Computed values

NbPt (P2/m) by DFT-PBEsol → lowest optical phonon at the zone centre (negative if imaginary) 91.09 cm⁻¹